Calculations on a Zn atom (bonded to 4 O; 3.33 Å from the defect) at an O vacancy holding one H (charge -1; as H on metal; the missing O was bonded to 3 In and 1 Ga; nearest metals Ga at 2.0 Å, In at 2.2 Å, In at 2.3 Å, In at 2.7 Å and In at 3.0 Å) in low-density non-crystalline InGaZnO4 (mass density 5.53 g/cm³) with HSE06 on r2SCAN geometries (remark: such values missed their lab check; a learned potential made the glass; metals trap two of the electrons, and in HSE06 such forms are almost never as stable as charge +1) yield a ⁶⁷Zn C_Q of 16.8 MHz.